First-principles data

compound, space group, case, method, remark, result
amorphous In-Ga-Zn-O (In:Ga:Zn = 5:1:3), -, "In atom (bonded to 5 O; 3.57 Å from the defect) at an O vacancy holding one H (charge +1; as H on metal; the missing O was bonded to 4 In; nearest metals In at 2.0 Å, In at 2.0 Å, In at 2.3 Å, In at 3.6 Å and In at 3.6 Å)", r2SCAN meta-GGA, "not checked against measurements; a learned potential made the glass; without the cell's charged background, about 0.2 eV higher per unit of positive charge; with the core hole its sign may differ", initial-state In 1s binding-energy shift (relative to its element's mean in the defect-free film) 0.53 eV; initial-state In 1s binding-energy shift (relative to the same atom without the defect) 0.19 eV
the aqueous cleavage of the Si-N bond of Si(NHSiH3)(OH)2-NHSiH3 (a cluster model of silicon nitride) by HF with H3O⁺, -, "3 further explicit waters, etchant at 1 mol/L, its parts already together, associative path", LC-ωPBE-D3(BJ)/SMD//B3LYP-D4, this method missed its lab check, "Gibbs energy of the second intermediate relative to the separated reactants (adduct, 25 °C) -17.1 kJ/mol; Gibbs energy of the second transition state relative to the separated reactants (H transfer, 25 °C) -12.5 kJ/mol; Gibbs energy of the third intermediate relative to the separated reactants (adduct, 25 °C) -42.6 kJ/mol"
"Ti diffusion along the symmetrical [1-10] tilt boundary (Σ = 3, (111) boundary plane) in body-centred cubic W", -, -, DFT (PBEsol), the same calculation in r2SCAN missed its lab check, "activation energy including any defect formation (along [1-10]) 2.50 eV; activation energy including any defect formation (along [11-2]) 2.50 eV; activation energy in the easiest direction minus the bulk's -2.79 eV; activation energy in the easiest direction minus the bulk's, plus the segregation energy -2.61 eV"
HfZrO4, Pc, "N on O's site next to Y on Zr's site, an ordered alloy, in its lowest form at each charge", r2SCAN meta-GGA, the supercell may bias an open shell's anisotropy; not checked against measurements, "slope of the formation energy with tensile biaxial strain in the (001) plane (charge +1, Fermi level at the valence band top) -191 meV/%; slope of the formation energy with tensile strain under uniaxial stress along [100] (charge +1, Fermi level at the valence band top) -11 meV/%"